First-principles data

transition-state theory on r2SCAN+rVV10 with PBEsol's prefactor predicts that an isolated W adatom on Ta(110) with 25% Mn in the top layer (remark: not checked against measurements; the clean slab's structure differs between functionals; the added element's arrangement is assumed; the prefactor is assumed, and may be tenfold off) has a per-path rate constant for adatom exchange with a surface atom at 25 °C of 0.21 s⁻¹, a per-path rate constant for adatom exchange with a surface atom at 100 °C of 94 s⁻¹, a per-path rate constant for adatom exchange with a surface atom at 250 °C of 97000 s⁻¹ and a per-path rate constant for adatom exchange with a surface atom at 400 °C of 4.5e+06 s⁻¹.

transition-state theory on RPBE with r2SCAN+rVV10's prefactor gives a single zinc atom on the (111) face of gold (remark: the same calculation in r2SCAN+rVV10 missed its lab check on barriers; the prefactor is assumed, and may be tenfold off) a per-path rate constant for adatom exchange with a surface atom at 25 °C of 1e+07 s⁻¹, a per-path rate constant for adatom exchange with a surface atom at 100 °C of 1.2e+08 s⁻¹, a per-path rate constant for adatom exchange with a surface atom at 250 °C of 2e+09 s⁻¹ and a per-path rate constant for adatom exchange with a surface atom at 400 °C of 9.3e+09 s⁻¹.

transition-state theory on RPBE with r2SCAN+rVV10's prefactor gives a single iron atom on the (100) face of copper (remark: the same calculation in r2SCAN+rVV10 missed its lab check on barriers; the prefactor is assumed, and may be tenfold off) a per-path rate constant for adatom exchange with a surface atom at 25 °C of 210 s⁻¹, a per-path rate constant for adatom exchange with a surface atom at 100 °C of 25000 s⁻¹, a per-path rate constant for adatom exchange with a surface atom at 250 °C of 5.7e+06 s⁻¹ and a per-path rate constant for adatom exchange with a surface atom at 400 °C of 1.2e+08 s⁻¹.